Computed values

formula & symmetry & method & net spin moment [Bohr magnetons per atom] \\
\hline
ScHfCr$_4$ & F222 & r2SCAN meta-GGA & 0.00 \\
Co$_2$Ni$_3$Pt & R-3m & r2SCAN meta-GGA & 1.09 \\
Mn$_2$Co$_2$NiIrGa$_2$ & P-4m2 & r2SCAN meta-GGA & 1.17 \\
Cu3SF2 & Imm2 & r2SCAN meta-GGA & 0.00 \\